With hybrid DFT (HSE06), we obtain for Na2In2OSe3 [C2] a bulk modulus K of 32 GPa.
Calculations on HfSi [Cmcm] with PET-OMAD-S (machine-learned potential) yield a bulk modulus K of 142 GPa.
With PET-OMat-S (machine-learned potential), we obtain for rhombohedral calcium palladium oxide (CaPdO3) [#148] a bulk modulus K of 127 GPa.
Calculations on cubic Li-Mo-Os-Ga compound LiMoOsGa [#216] with DFT (PBEsol) yield a bulk modulus K of 206 GPa.
With PET-OMat-S (machine-learned potential), we obtain for BaY3Al8 [P3m1] a bulk modulus K of 65 GPa.
With DFT (PBEsol), we obtain for rhombohedral barium lithium germanide (Ba2Li3Ge) [#166] a bulk modulus K of 15 GPa.
Calculations on orthorhombic Na2CsRbSeS [#44] with DFT (PBEsol) yield a bulk modulus K of 22 GPa.
Calculations on NiPdIn2 [P4/mmm] with DFT (PBEsol) yield a bulk modulus K of 138 GPa.
Calculations on Cu2Sc2S3Te [C2] with PET-OMat-S (machine-learned potential) yield a bulk modulus K of 69 GPa.
With SevenNet-l3i5 (machine-learned potential), we obtain for Cs2N3I [P4/mbm] a bulk modulus K of 14 GPa.
With AM05, we obtain for NbNiIrPt [Pmmm] a bulk modulus K of 286 GPa.
Calculations on orthorhombic Ta-Nb-W-Cu compound Ta3NbW2Cu2 [#25] with DFT (PBEsol) yield a bulk modulus K of 221 GPa.
With MACE-MPA-0 (machine-learned potential), we obtain for monoclinic magnesium lead tin sulfide (Mg2PbSnS4) [#10] a bulk modulus K of 62 GPa.
With MACE-MPA-0 (machine-learned potential), we obtain for monoclinic Zn3PbTeSeS2 [#6] a bulk modulus K of 38 GPa.
Calculations on Ga4AlSb5 [Imm2] with DFT (PBEsol) yield a bulk modulus K of 52 GPa.
With DFT (PBEsol), we obtain for PtAlO4 [Cmmm] a bulk modulus K of 230 GPa.
With DFT (PBEsol), we obtain for In3Ga2As2Bi3 [R3m] a bulk modulus K of 44 GPa.
With DFT (PBEsol), we obtain for monoclinic hafnium titanium niobium nitride (Hf2TiNbN4) [#10] a bulk modulus K of 292 GPa.
With PET-OMat-S (machine-learned potential), we obtain for orthorhombic barium strontium aluminum germanide (BaSrAlGe) [#38] a bulk modulus K of 26 GPa.
With DFT (PBEsol), we obtain for tetragonal Cu2AgPSe4 [#121] a bulk modulus K of 70 GPa.
Calculations on tetragonal CdAg2SiSe4 [#121] with B3LYP+SOC yield a bulk modulus K of 45 GPa.
With EAM (force field), we obtain for tetragonal Ta-W compound TaW7 [#123] a bulk modulus K of 294 GPa.
Calculations on AuInAg2 [P4/mmm] with DFT (PBEsol) yield a bulk modulus K of 103 GPa.
Calculations on trigonal Sr2SCl2 [#164] with PET-OMAD-S+D3(BJ) (machine-learned potential) yield a bulk modulus K of 38 GPa.